Simulation summary

crystal & space group & system & theory & remark & formation energy [eV] \\
\hline
In$_5$AlP$_2$As$_3$Sb & P1 & V$_{P}^{0}$ center (next to 1 Al and 3 In), 36-site supercell, all Δμ = 0 relative to the elemental phases & PET-OMat-S (machine-learned potential) & - & 2.48 \\
Zr$_2$PbBaO$_6$ & Amm2 & V$_{O}^{0}$ center (3-fold site), 30-site supercell, all Δμ = 0 relative to the elemental phases & GGA-PBEsol & - & 5.10 \\
GaBaLi$_3$Te$_4$ & P$\bar{4}$3m & Te$_{Li}^{0}$ center, 36-site supercell, all Δμ = 0 relative to the elemental phases & GGA-PBEsol & - & 2.44 \\
Y$_3$LaO$_6$ & P3m1 & V$_{Y}^{0}$ center (site 2 of 3), 30-site supercell, all Δμ = 0 relative to the elemental phases & MACE-MPA-0 (machine-learned potential) & - & 11.72 \\
Sn$_2$S$_3$Se & Ima2 & H$_{i}^{0}$ center, 24-site supercell, all Δμ = 0 relative to the elemental phases & GGA-PBE & - & 0.40 \\
antifluorite K$_2$O & Fm$\bar{3}$m & Cu$_{i}^{0}$ center, K-rich case, periodic cell with 48 atoms & SevenNet-l3i5 (machine-learned potential) & - & 2.28 \\
Ga$_5$Pd & I4/mcm & V$_{Ga}^{0}$ center (10-fold site), Ga-rich case, periodic cell with 48 atoms & MACE-MPA-0 (machine-learned potential) & - & 0.30 \\
NbMo2CN2 & P-6m2 & neutral C interstitial, 24-atom cell, from the pure elements & PET-OMAD-S (machine-learned potential) & - & 5.17 \\
Mo$_2$PbCaO$_8$ & I$\bar{4}$ & V$_{Mo}^{0}$ center (site 2 of 2), 24-site supercell, all Δμ = 0 relative to the elemental phases & r2SCAN+rVV10 & doubtful: it includes the strain energy of another functional's geometry & 15.28 \\
HgCd$_5$S$_6$ & P3m1 & Hg$_{Cd}^{0}$ center (site 4 of 5), 36-site supercell, all Δμ = 0 relative to the elemental phases & r²SCAN & - & 1.23 \\
W$_3$NbTe$_8$ & Pm & V$_{Te}^{0}$ center (site 3 of 8), 24-site supercell, all Δμ = 0 relative to the elemental phases & r2SCAN+D3(BJ) & - & 2.99 \\
LiSbTe$_2$ & R$\bar{3}$m & Sb$_{Te}^{0}$ center, (0001) biaxial strain ε = -1% (indexed on the ordered crystal's axes), 28 atoms per cell, elemental reference states & PBE+D3(BJ) & - & 0.93 \\